Relaxed structures from a DFT study of an O vacancy near the interface of HfO2/SiO2 on Si0.75Ge0.25(001) strained to Si

They can include metastable forms and reference structures, such as a clean host or a free molecule. Learned potentials proposed many of the starting structures, and made any amorphous part.

A reaction's end (Ge22H6Hf33O129SSi100), relaxed in r2SCAN:
291
Lattice="10.8885 0 0 0 10.8885 0 1.0626 -0.3853 38.1647" pbc="T T T"
O 2.806 2.776 0.08
O 8.269 8.149 0.124
Si 4.017 3.866 0.225
Si 9.444 9.275 0.2
Si 1.561 1.755 0.325
Si 1.96 7.058 0.295
Si 4.024 9.396 0.275
Si 7.171 6.987 0.396
Si 7.469 1.806 0.486
Si 9.103 3.578 0.483
Ge 2.784 0.061 1.539
Si 0.201 8.136 1.499
Si 8.476 0.055 1.633
Si 5.638 2.773 1.604
Si 3.032 5.509 1.638
Ge 5.544 8.183 1.618
Ge 8.26 5.395 1.731
Ge 10.915 2.757 1.758
Si 4.247 1.381 2.933
Ge 1.51 4.218 2.99
Si 9.758 6.796 2.961
Si 1.472 9.527 2.964
Ge 6.971 9.62 2.958
Si 6.869 4.096 3.128
Si 4.291 6.814 3.105
Si 9.722 1.3 3.17
Ge 2.88 2.74 4.349
Ge 8.346 8.166 4.342
Si 5.561 0.045 4.362
Si 8.295 2.718 4.42
Si 0.15 5.511 4.428
Si 2.861 8.204 4.362
Si 0.207 -0.043 4.464
Si 5.599 5.475 4.506
Si 6.919 1.373 5.741
Si 1.51 6.86 5.746
Si 1.533 1.374 5.795
Si 4.202 4.111 5.776
Si 9.678 4.102 5.771
Si 6.982 6.836 5.816
Si 9.684 9.525 5.767
Si 4.23 9.556 5.757
Ge 8.292 0.007 7.126
Ge 5.555 2.722 7.133
Si 11.037 2.736 7.149
Ge 2.841 5.483 7.15
Si 2.908 0.047 7.155
Si 8.352 5.481 7.16
Si 5.588 8.196 7.155
Ge 11.009 8.152 7.161
Si 9.665 1.38 8.512
Si 1.477 4.111 8.54
Ge 6.933 4.135 8.525
Si 4.232 6.831 8.536
Si 6.946 9.529 8.546
Ge 1.502 9.579 8.53
Si 4.233 1.375 8.572
Si 9.665 6.802 8.593
Si 5.623 0.016 9.91
Si 10.959 0.008 9.893
Ge 8.294 2.721 9.933
Si 2.88 2.794 9.884
Si 5.556 5.483 9.921
Si 8.299 8.184 9.934
Si 11.029 5.45 9.951
Ge 2.865 8.174 9.956
Si 1.471 1.403 11.111
Si 6.94 1.339 11.349
Si 4.231 4.132 11.328
Si 9.637 4.12 11.293
Si 6.917 6.826 11.27
Si 9.633 9.544 11.345
Si 4.291 9.559 11.267
Si 1.455 6.821 11.355
Ge 2.846 0.083 12.476
Ge 11.002 2.667 12.551
Si 5.573 2.708 12.685
Si 2.898 5.544 12.696
Ge 8.252 5.481 12.697
Ge 5.624 8.2 12.721
Si 10.958 8.169 12.744
Si 8.287 0.002 12.763
Ge 1.461 4.123 13.902
Si 1.577 9.569 13.892
Si 4.166 1.36 13.988
Si 9.741 1.293 14.07
Si 6.931 4 14.094
Si 4.189 6.916 14.159
Si 9.514 6.899 14.177
Ge 6.955 9.581 14.295
Si 2.573 2.536 15.207
Si 10.786 5.266 15.227
Si 0.527 0.165 15.338
Si 8.673 2.932 15.315
Si 5.773 5.643 15.308
Si 3.25 8.786 15.338
Si 4.971 10.502 15.324
H 7.044 6.532 15.358
O 1.519 1.404 15.75
O 9.721 4.115 15.793
Si 8.068 8.034 15.872
H 0.697 5.849 16.326
O 3.108 3.289 16.547
H 5.186 0.121 16.706
O 8.183 2.154 16.668
O 2.513 8.659 16.826
O 11.223 10.248 16.766
O 5.309 5.419 16.853
O 9.201 8.01 17.081
S 6.378 8.358 17.26
Si 1.347 9.377 17.716
Si 2.666 3.38 18.1
O 6.537 3.516 18.087
H 6.68 7.389 18.146
Si 7.922 2.682 18.175
O 1.138 3.954 18.225
O 10.143 5.884 18.249
Si 5.404 4.646 18.261
Si 9.945 7.48 18.415
O 11.363 8.25 18.489
O 9.299 3.435 18.64
O 3.895 4.255 18.731
O 2.781 1.927 18.771
Si 10.583 4.438 18.839
O 2.06 10.298 18.838
O 7.529 1.477 19.148
O 6.022 5.568 19.445
Si 2.15 0.778 19.698
O 9.089 7.736 19.803
O 0.641 1.287 20.062
O 6.734 10.069 20.187
Si 7.607 0.536 20.444
O 10.808 4.633 20.417
O 9.205 0.245 20.624
Si 6.437 5.17 20.969
O 3.003 0.576 21.05
Si 10.469 1.023 21.23
O 7.879 4.509 21.241
Si 9.246 7.977 21.404
Hf 6.042 8.79 21.486
O 5.318 4.145 21.583
O 6.427 6.642 21.671
O 7.148 1.21 21.832
O 3.292 5.747 21.829
O 10.398 8.951 21.791
Hf 9.762 4.439 22.011
O 4.189 8.22 22.047
O 10.083 2.392 22.09
O 9.37 6.557 22.241
O 7.899 8.543 22.227
O 2.89 3.131 22.335
O 1.59 7.686 22.319
Si 3.928 4.353 22.354
O 11.14 0.274 22.503
Si 3.054 7.175 22.536
O 5.44 10.267 22.749
Hf 3.19 1.024 22.965
O 11.334 4.805 23.321
Hf 0.743 9.224 23.304
Hf 7.625 6.622 23.497
O 2.638 9.941 23.463
Hf 6.622 0.839 23.709
O 4.945 1.948 23.752
O 1.639 1.808 23.921
O 3.883 4.588 24.012
O 6.509 4.994 23.981
Hf 10.482 1.528 24.128
O 8.9 4.85 24.12
O 8.454 1.971 24.187
O 3.388 7.195 24.212
O 5.922 7.603 24.2
Hf 1.89 3.82 24.347
Hf 4.482 9.182 24.296
O 11.504 7.813 24.833
Hf 10.469 6.019 24.906
O 10.67 10.584 24.896
O 8.769 7.438 24.953
Hf 5.078 5.912 25.146
O 6.259 10.134 25.064
O 3.755 0.33 25.229
Hf 7.542 3.594 25.18
O 11.033 3.065 25.426
O 1.418 5.467 25.642
O 6.617 1.659 25.718
Hf 4.579 2.189 25.893
O 2.755 3.003 26.073
O 5.626 4.002 26.093
Hf 2.196 7.305 26.18
O 3.752 8.763 26.198
O 6.733 6.261 26.485
O 3.799 6.01 26.672
O 8.635 9.753 26.689
O 9.82 5.978 26.776
Hf 6.853 -0.259 26.928
Hf 8.33 7.572 26.948
O 1.484 0.763 27.008
O 1.313 9.107 27.034
Hf 10.553 10.407 26.953
O 8.029 3.746 27.074
Hf 3.051 10.463 27.07
O 9.951 1.438 27.195
Hf 0.966 2.701 27.323
O 4.722 0.878 27.522
O 6.522 8.802 27.723
Hf 6.537 4.902 28.052
O 1.981 6.893 28.238
O 10.004 7.929 28.184
O 7.295 1.117 28.362
O 10.417 3.898 28.368
Hf 8.904 2.48 28.543
O 2.264 3.775 28.485
O 4.929 3.654 28.607
Hf 3.408 5.452 28.656
O 8.049 6.16 28.71
Hf 9.98 5.838 28.917
O 5.251 6.371 29.013
O 2.794 9.712 29.033
O 10.643 10.319 29.034
Hf 0.86 8.496 29.142
Hf 5.62 1.867 29.366
O 0.94 1.85 29.505
Hf 5.78 8.313 29.549
O 7.318 3.452 29.563
O 5.433 10.473 29.826
O 3.748 1.497 30.056
O 11.093 6.92 30.277
O 9.298 1.87 30.439
Hf 2.369 2.952 30.363
O 2.926 5.096 30.542
O 7.396 8.184 30.525
Hf 10.914 0.474 30.747
Hf 3.631 10.353 30.684
O 9.546 4.659 30.89
O 4.417 8.457 31.05
O 0.927 9.347 31.05
O 5.858 2.498 31.398
Hf 7.939 3.231 31.554
O 1.958 0.845 31.756
O 1.059 3.678 31.807
Si 10.581 4.493 32.111
Si 7.717 8.385 32.095
O 3.501 3.362 32.234
O 7.074 4.916 32.219
Hf 11.169 7.855 32.302
O 9.887 0.076 32.435
O 2.395 7.2 32.417
O 9.176 7.82 32.361
O 7.469 9.933 32.464
Hf 2.518 5.171 32.614
Si 4.837 2.588 32.671
O 7.809 1.687 32.78
O 11.237 5.8 32.784
O 6.501 7.575 32.908
O 3.218 9.824 32.86
O 4.27 1.101 33.04
Si 8.412 0.228 33.075
Si 2.755 0.463 33.147
O 4.721 5.928 33.089
Hf 4.056 7.937 33.119
O 9.748 3.575 33.203
Si 6.37 5.921 33.235
O 5.437 3.313 34.005
O 11.19 8.715 34.09
O 1.918 0.768 34.456
O 2.435 5.173 34.576
O 7.175 5.818 34.65
O 8.255 0.048 34.698
Si 9.964 3.421 34.867
O 3.412 7.584 34.974
O 11.492 2.873 35.199
O 8.771 2.493 35.403
O 9.626 4.9 35.409
O 9.247 7.454 35.389
O 3.473 2.529 35.475
Si 5.099 2.786 35.528
Si 10.744 8.125 35.517
Si 1.94 1.951 35.576
Si 8.476 6.045 35.607
Si 2.428 6.425 35.596
Si 7.789 1.224 35.702
O 6.176 1.551 35.657
O 11.809 6.961 35.872
O 5.424 3.777 36.784
O 10.794 9.196 36.769
O 1.83 1.263 37.037
O 2.821 5.847 37.068
O 7.852 5.969 37.104
O 8.103 0.76 37.208
H 5.735 9.585 37.231
H 10.665 3.626 37.329
O 3.966 7.917 37.969

A reaction's end (Ge22H6Hf33O129SSi100), relaxed in r2SCAN:
291
Lattice="10.8885 0 0 0 10.8885 0 1.0626 -0.3853 38.1647" pbc="T T T"
O 2.845 2.813 0.079
O 8.313 8.182 0.121
Si 4.056 3.905 0.215
Si 9.483 9.313 0.19
Si 1.602 1.791 0.33
Si 2.009 7.104 0.292
Si 4.076 9.436 0.275
Si 7.212 7.023 0.396
Si 7.512 1.846 0.487
Si 9.152 3.619 0.481
Ge 2.838 0.105 1.542
Si 0.253 8.187 1.493
Si 8.529 0.099 1.631
Si 5.686 2.825 1.604
Si 3.084 5.555 1.634
Ge 5.597 8.228 1.624
Ge 8.315 5.439 1.73
Ge 0.075 2.804 1.763
Si 4.303 1.429 2.935
Ge 1.566 4.264 2.991
Si 9.818 6.844 2.957
Si 1.525 9.574 2.966
Ge 7.028 9.666 2.962
Si 6.923 4.146 3.13
Si 4.343 6.858 3.107
Si 9.774 1.346 3.174
Ge 8.414 8.217 4.342
Si 5.625 0.098 4.368
Ge 2.942 2.793 4.354
Si 8.352 2.77 4.423
Si 0.213 5.565 4.429
Si 2.92 8.255 4.364
Si 0.268 0.01 4.468
Si 5.66 5.529 4.513
Si 1.597 1.427 5.8
Si 6.982 1.428 5.751
Si 4.267 4.161 5.785
Si 9.742 4.157 5.772
Si 1.575 6.913 5.752
Si 7.051 6.894 5.818
Si 4.293 9.609 5.761
Si 9.748 9.579 5.774
Ge 8.366 0.071 7.135
Ge 5.616 2.771 7.149
Si 2.976 0.103 7.161
Si 0.218 2.797 7.152
Ge 2.919 5.546 7.158
Si 8.414 5.533 7.164
Ge 11.078 8.207 7.169
Si 5.672 8.268 7.159
Si 9.745 1.442 8.524
Si 1.552 4.17 8.539
Ge 7.005 4.181 8.536
Si 4.339 6.887 8.533
Ge 1.58 9.631 8.537
Si 4.294 1.426 8.597
Si 9.721 6.864 8.593
Si 7.009 9.621 8.565
Si 11.05 0.075 9.904
Si 2.951 2.861 9.901
Si 5.644 5.533 9.94
Si 11.095 5.508 9.933
Ge 2.992 8.245 9.94
Si 8.361 8.264 9.931
Si 5.696 0.103 9.967
Ge 8.362 2.767 9.953
Si 1.558 1.466 11.14
Si 9.711 4.177 11.287
Si 1.582 6.868 11.278
Si 7 6.901 11.277
Si 4.381 9.616 11.32
Si 9.696 9.626 11.336
Si 6.999 1.445 11.432
Si 4.318 4.18 11.353
Ge 2.985 0.204 12.52
Ge 11.037 2.705 12.561
Si 11.15 8.271 12.608
Si 2.953 5.577 12.674
Ge 8.374 5.583 12.683
Si 8.331 0.044 12.803
Si 5.681 2.876 12.819
Ge 5.673 8.192 12.777
Si 1.628 9.693 13.847
Ge 1.566 4.109 13.886
Si 9.869 6.93 14.019
Si 4.321 1.417 14.102
Si 9.716 1.407 14.103
Si 6.99 4.347 14.207
Si 4.165 6.927 14.203
Ge 7.027 9.56 14.335
Si 2.626 2.533 15.24
Si 10.949 5.267 15.246
Si 0.501 0.222 15.297
Si 8.658 3.11 15.329
Si 3.234 8.835 15.304
Si 5.051 10.457 15.397
H 7.471 6.734 15.485
Si 8.414 7.939 15.532
O 1.554 1.395 15.73
Si 5.679 5.88 15.672
O 9.816 4.189 15.816
H 0.812 5.874 16.365
O 8.036 2.357 16.639
O 2.979 3.327 16.607
O 11.16 10.258 16.694
H 5.28 -0.007 16.806
O 5.219 4.846 16.847
O 2.445 8.659 16.771
S 5.762 7.661 17.064
O 8.89 8.031 17.109
H 4.521 7.451 17.55
Si 1.245 9.345 17.644
Si 2.514 3.329 18.148
Si 7.85 2.599 18.224
O 9.989 5.87 18.181
O 1.001 3.93 18.258
O 11.209 8.206 18.328
Si 5.281 4.4 18.392
Si 9.773 7.464 18.358
O 6.367 3.208 18.47
O 2.599 1.829 18.711
O 9.178 3.429 18.691
Si 10.448 4.453 18.838
O 1.938 10.195 18.832
O 3.745 4.13 18.874
O 7.729 1.209 19.008
O 5.918 5.453 19.451
Si 2.013 0.689 19.674
O 9.02 7.729 19.797
O 11.382 1.172 20.029
O 6.672 9.971 20.133
Si 7.556 0.43 20.405
O 10.697 4.701 20.404
O 9.107 0.112 20.804
O 2.883 0.531 21.02
Si 6.376 5.094 20.971
Si 10.394 0.945 21.264
O 7.82 4.445 21.264
Si 9.196 7.937 21.4
Hf 5.992 8.703 21.451
O 5.269 4.074 21.614
O 6.992 1.203 21.705
O 6.376 6.575 21.658
O 3.248 5.694 21.833
O 10.36 8.891 21.804
Hf 9.704 4.394 22.015
O 4.138 8.164 22.037
O 10.054 2.348 22.082
O 9.311 6.513 22.23
O 7.844 8.494 22.218
O 2.812 3.091 22.327
O 1.544 7.63 22.328
Si 3.871 4.295 22.359
O 11.132 0.234 22.521
Si 3.01 7.121 22.539
O 5.421 10.193 22.709
Hf 3.098 0.982 22.935
O 11.285 4.768 23.319
Hf 0.705 9.174 23.31
O 2.603 9.892 23.446
Hf 7.577 6.576 23.489
Hf 6.562 0.813 23.622
O 4.869 1.885 23.701
O 1.589 1.774 23.941
O 3.835 4.526 24.02
O 6.462 4.948 23.983
Hf 10.436 1.489 24.144
O 8.4 1.921 24.131
O 8.854 4.811 24.115
O 3.349 7.143 24.211
O 5.878 7.557 24.193
Hf 4.45 9.143 24.276
Hf 1.834 3.788 24.353
O 11.461 7.776 24.841
Hf 10.424 5.983 24.903
O 8.726 7.399 24.941
O 10.632 10.546 24.902
O 6.211 10.12 25.024
Hf 5.033 5.869 25.146
O 3.698 0.295 25.216
Hf 7.492 3.547 25.169
O 10.98 3.032 25.433
O 1.373 5.434 25.643
O 6.563 1.635 25.658
Hf 4.525 2.152 25.849
O 2.707 2.971 26.081
O 5.58 3.963 26.099
Hf 2.16 7.273 26.18
O 3.714 8.732 26.181
O 6.69 6.237 26.482
O 3.759 5.977 26.674
O 8.594 9.726 26.667
O 9.778 5.953 26.774
Hf 8.292 7.548 26.936
Hf 6.816 10.614 26.884
O 1.443 0.732 27.015
O 1.283 9.081 27.03
Hf 10.513 10.368 26.959
O 7.988 3.717 27.058
Hf 3.015 10.436 27.055
O 9.91 1.403 27.187
Hf 0.937 2.673 27.332
O 4.682 0.871 27.498
O 6.478 8.798 27.703
Hf 6.505 4.883 28.051
O 1.948 6.869 28.237
O 9.976 7.918 28.164
O 7.249 1.105 28.324
O 10.378 3.875 28.361
Hf 8.867 2.454 28.528
O 2.228 3.764 28.491
O 4.895 3.658 28.635
Hf 3.386 5.435 28.664
O 8.019 6.144 28.706
Hf 9.95 5.82 28.908
O 5.226 6.369 29.008
O 2.771 9.687 29.023
O 10.613 10.298 29.04
Hf 0.836 8.478 29.137
Hf 5.587 1.848 29.353
O 0.917 1.835 29.507
Hf 5.761 8.312 29.539
O 7.295 3.436 29.554
O 5.402 10.47 29.818
O 3.718 1.482 30.05
O 11.059 6.911 30.27
O 9.266 1.845 30.426
Hf 2.348 2.942 30.367
O 2.897 5.088 30.548
O 7.382 8.202 30.515
Hf 10.892 0.461 30.745
Hf 3.596 10.339 30.676
O 9.533 4.64 30.889
O 4.4 8.45 31.043
O 0.923 9.335 31.044
O 5.844 2.479 31.39
Hf 7.921 3.218 31.545
O 1.941 0.837 31.761
O 1.046 3.662 31.817
Si 10.568 4.482 32.111
Si 7.707 8.387 32.087
O 3.495 3.356 32.233
O 7.067 4.905 32.222
Hf 11.16 7.845 32.297
O 9.876 0.073 32.44
O 2.388 7.189 32.415
O 9.167 7.823 32.353
O 7.458 9.931 32.477
Hf 2.507 5.161 32.622
Si 4.829 2.578 32.668
O 7.8 1.686 32.786
O 11.227 5.792 32.778
O 6.493 7.568 32.894
O 3.206 9.818 32.856
O 4.259 1.096 33.044
Si 8.402 0.227 33.084
Si 2.745 0.457 33.149
O 4.719 5.922 33.097
Hf 4.051 7.931 33.109
O 9.742 3.572 33.211
Si 6.369 5.917 33.236
O 5.441 3.305 33.995
O 11.196 8.713 34.079
O 1.924 0.771 34.468
O 2.43 5.184 34.586
O 7.184 5.829 34.649
O 8.254 0.055 34.71
Si 9.969 3.428 34.871
O 3.412 7.599 34.968
O 11.498 2.878 35.204
O 8.778 2.503 35.413
O 9.633 4.91 35.411
O 9.257 7.468 35.387
O 3.482 2.543 35.475
Si 5.109 2.797 35.526
Si 10.755 8.139 35.514
Si 1.95 1.961 35.58
Si 8.486 6.059 35.606
Si 2.434 6.443 35.599
Si 7.796 1.235 35.714
O 6.184 1.562 35.671
O 11.815 6.976 35.883
O 5.445 3.805 36.767
O 10.815 9.225 36.754
O 1.857 1.285 37.05
O 2.849 5.885 37.073
O 7.875 5.999 37.111
O 8.122 0.783 37.222
H 5.789 9.627 37.234
H 10.717 3.671 37.33
O 4.024 7.954 37.962

A reaction's end (Ge22H6Hf33O129SSi100), relaxed in r2SCAN:
291
Lattice="10.8885 0 0 0 10.8885 0 1.0626 -0.3853 38.1647" pbc="T T T"
O 2.837 2.776 0.084
O 8.306 8.144 0.127
Si 4.047 3.869 0.22
Si 9.473 9.277 0.195
Si 1.591 1.756 0.327
Si 1.995 7.065 0.293
Si 4.064 9.399 0.275
Si 7.201 6.987 0.395
Si 7.5 1.808 0.486
Si 9.139 3.579 0.481
Ge 2.823 0.066 1.54
Si 0.238 8.145 1.497
Si 8.514 0.059 1.634
Si 5.674 2.782 1.607
Si 3.07 5.515 1.637
Ge 5.583 8.189 1.621
Ge 8.299 5.397 1.728
Ge 0.062 2.764 1.76
Si 4.288 1.385 2.935
Ge 1.551 4.222 2.991
Si 9.801 6.799 2.959
Si 1.513 9.533 2.966
Ge 7.012 9.623 2.962
Si 6.911 4.103 3.131
Si 4.332 6.82 3.107
Si 9.762 1.305 3.172
Ge 8.391 8.168 4.343
Si 5.606 0.051 4.368
Ge 2.924 2.747 4.352
Si 8.341 2.725 4.424
Si 0.195 5.517 4.43
Si 2.905 8.212 4.365
Si 0.253 -0.033 4.466
Si 5.647 5.487 4.51
Si 6.968 1.379 5.746
Si 1.557 6.866 5.749
Si 1.581 1.381 5.802
Si 4.25 4.119 5.774
Si 9.728 4.108 5.777
Si 7.033 6.844 5.829
Si 9.73 9.531 5.763
Si 4.276 9.562 5.766
Ge 8.346 0.012 7.127
Ge 5.603 2.732 7.132
Si 2.957 0.056 7.165
Si 0.201 2.746 7.16
Ge 2.898 5.493 7.15
Si 8.405 5.483 7.173
Si 5.643 8.21 7.169
Ge 11.056 8.162 7.159
Si 9.723 1.377 8.517
Si 1.54 4.122 8.545
Ge 6.986 4.128 8.536
Si 4.296 6.831 8.543
Ge 1.551 9.58 8.535
Si 4.286 1.392 8.579
Si 9.72 6.817 8.597
Si 6.998 9.555 8.561
Si 11.02 0.013 9.908
Si 5.682 0.057 9.931
Ge 8.34 2.697 9.941
Si 2.947 2.813 9.899
Si 5.617 5.479 9.937
Si 11.102 5.473 9.947
Si 8.346 8.195 9.938
Ge 2.93 8.182 9.951
Si 1.545 1.411 11.116
Si 9.697 4.123 11.242
Si 6.966 6.838 11.28
Si 4.346 9.582 11.255
Si 6.984 1.361 11.421
Si 4.304 4.134 11.368
Si 1.549 6.824 11.364
Si 9.674 9.553 11.352
Ge 2.942 0.117 12.492
Ge 11.052 2.689 12.512
Ge 8.328 5.463 12.654
Si 2.994 5.559 12.736
Ge 5.64 8.211 12.713
Si 11.046 8.189 12.71
Si 8.308 -0.036 12.812
Si 5.66 2.774 12.795
Ge 1.544 4.1 13.874
Si 1.619 9.616 13.864
Si 9.755 1.348 14.01
Si 4.271 1.341 14.059
Si 9.657 6.84 14.09
Si 7.006 4.159 14.199
Si 4.277 6.939 14.228
Ge 6.979 9.477 14.356
Si 2.627 2.519 15.202
Si 10.897 5.235 15.227
Si 0.515 0.23 15.255
Si 8.73 2.967 15.317
Si 3.201 8.787 15.367
Si 5.018 10.432 15.402
Si 6.082 5.992 15.453
Si 7.984 7.603 15.6
O 1.55 1.407 15.737
O 9.832 4.099 15.809
H 0.784 5.862 16.319
O 3.106 3.322 16.531
O 8.267 2.129 16.648
O 11.077 10.318 16.652
H 5.282 -0.003 16.799
O 2.338 8.68 16.803
O 5.44 5.695 16.956
O 8.577 7.797 17.158
Si 1.132 9.422 17.636
O 6.556 3.553 17.875
Si 7.924 2.704 18.125
Si 2.672 3.407 18.087
O 1.15 4.006 18.239
Si 5.464 4.685 18.219
O 10.076 5.885 18.18
Si 9.656 7.439 18.342
O 11.011 8.326 18.27
H 5.819 7.809 18.46
O 9.29 3.446 18.63
O 2.764 1.935 18.737
O 3.937 4.289 18.66
Si 10.563 4.469 18.82
O 1.833 10.322 18.794
S 4.744 8.395 19.019
O 7.448 1.571 19.148
H 4.104 7.223 19.187
O 6.097 5.47 19.476
Si 2.079 0.798 19.659
O 8.939 7.686 19.802
O 0.624 1.404 20.07
O 6.772 10.121 20.17
Si 7.594 0.603 20.429
O 10.76 4.699 20.394
O 9.198 0.341 20.558
O 2.946 0.536 20.992
Si 6.42 5.131 21.024
Si 10.45 1.084 21.223
O 7.858 4.484 21.323
Si 9.169 7.974 21.39
Hf 5.968 8.79 21.397
O 5.283 4.107 21.597
O 6.36 6.618 21.691
O 10.344 8.943 21.729
O 7.138 1.25 21.827
O 3.285 5.745 21.826
Hf 9.757 4.472 22.022
O 10.077 2.43 22.113
O 4.171 8.216 22.182
O 7.821 8.535 22.198
O 2.844 3.119 22.305
O 9.328 6.573 22.252
O 1.567 7.681 22.291
Si 3.891 4.332 22.356
O 11.085 0.273 22.475
Si 3.015 7.15 22.575
O 5.362 10.298 22.695
Hf 3.156 0.996 22.924
O 11.326 4.832 23.324
Hf 0.689 9.213 23.268
O 2.57 9.942 23.448
Hf 7.572 6.624 23.503
Hf 6.574 0.831 23.679
O 4.896 1.942 23.729
O 1.615 1.79 23.905
O 3.843 4.561 24.013
O 6.48 4.978 23.987
Hf 10.451 1.514 24.129
O 8.877 4.844 24.124
O 8.428 1.952 24.189
O 3.327 7.146 24.241
Hf 1.851 3.801 24.35
O 5.883 7.573 24.255
Hf 4.458 9.162 24.261
O 11.473 7.802 24.808
Hf 10.433 6.017 24.913
O 10.638 10.561 24.878
O 8.731 7.431 24.959
O 6.241 10.113 25.015
O 3.733 0.309 25.207
Hf 7.517 3.577 25.174
Hf 5.044 5.883 25.163
O 11.006 3.049 25.419
O 6.576 1.639 25.691
O 1.374 5.45 25.661
Hf 4.54 2.171 25.866
O 2.721 2.99 26.074
O 5.594 3.976 26.097
Hf 2.162 7.29 26.173
O 3.714 8.75 26.172
O 6.705 6.235 26.5
O 3.765 5.994 26.684
O 8.604 9.742 26.681
O 9.782 5.969 26.783
Hf 6.82 -0.271 26.892
Hf 10.525 10.39 26.94
O 1.455 0.747 26.994
Hf 8.294 7.559 26.952
O 1.279 9.089 27.025
Hf 3.024 10.446 27.048
O 7.998 3.724 27.07
O 9.926 1.423 27.181
Hf 0.943 2.688 27.324
O 4.689 0.866 27.506
O 6.485 8.797 27.708
Hf 6.512 4.883 28.064
O 1.955 6.885 28.242
O 9.97 7.918 28.187
O 7.264 1.098 28.337
O 10.387 3.88 28.363
Hf 8.876 2.457 28.53
O 2.237 3.77 28.488
O 4.903 3.646 28.628
Hf 3.383 5.448 28.663
O 8.022 6.14 28.725
Hf 9.953 5.823 28.917
O 5.228 6.365 29.017
O 2.773 9.698 29.015
O 10.621 10.31 29.026
Hf 0.834 8.484 29.133
Hf 5.595 1.845 29.357
O 0.927 1.837 29.502
Hf 5.762 8.309 29.542
O 7.3 3.429 29.561
O 5.405 10.464 29.822
O 3.726 1.481 30.054
O 11.069 6.909 30.276
O 9.277 1.847 30.429
Hf 2.356 2.943 30.362
O 2.903 5.086 30.549
O 7.382 8.194 30.517
Hf 10.898 0.462 30.738
Hf 3.597 10.337 30.672
O 9.536 4.637 30.895
O 4.397 8.445 31.043
O 0.923 9.335 31.041
O 5.85 2.472 31.395
Hf 7.926 3.212 31.549
O 1.945 0.832 31.758
O 1.051 3.659 31.814
Si 10.573 4.476 32.114
Si 7.708 8.38 32.088
O 3.498 3.351 32.232
O 7.068 4.898 32.222
Hf 11.161 7.841 32.292
O 9.88 0.063 32.433
O 2.387 7.185 32.418
O 9.168 7.815 32.355
O 7.459 9.924 32.475
Hf 2.509 5.156 32.619
Si 4.831 2.572 32.669
O 7.806 1.678 32.788
O 11.229 5.786 32.782
O 6.495 7.562 32.897
O 3.206 9.811 32.857
O 4.26 1.09 33.047
Si 8.408 0.218 33.079
Si 2.745 0.45 33.146
O 4.718 5.916 33.094
Hf 4.049 7.926 33.11
O 9.748 3.561 33.212
Si 6.368 5.91 33.234
O 5.439 3.296 34.001
O 11.193 8.7 34.084
O 1.919 0.76 34.463
O 2.432 5.167 34.583
O 7.181 5.816 34.649
O 8.262 0.041 34.705
Si 9.97 3.413 34.872
O 3.412 7.582 34.971
O 11.498 2.866 35.208
O 8.779 2.486 35.416
O 9.631 4.894 35.414
O 9.254 7.45 35.392
O 3.481 2.524 35.481
Si 5.108 2.778 35.527
Si 10.753 8.119 35.514
Si 1.948 1.945 35.58
Si 8.482 6.041 35.605
Si 2.433 6.424 35.597
Si 7.798 1.217 35.709
O 6.185 1.543 35.665
O 11.815 6.957 35.882
O 5.442 3.776 36.777
O 10.809 9.198 36.762
O 1.851 1.259 37.046
O 2.841 5.854 37.07
O 7.866 5.971 37.108
O 8.116 0.756 37.217
H 5.777 9.588 37.233
H 10.703 3.631 37.33
O 4.008 7.918 37.968
